Crystal; Space group; System; Functional; DOS near EF (about ±0.2 eV) [states/eV per atom]
face-centered cubic Pd (001) surface; -; d_slab = 17.7 Å; DFT (PBEsol); 2.276
ZrTiVN3; P3m1; (11-20) surface, 9.1 Å film; DFT (PBEsol); 0.505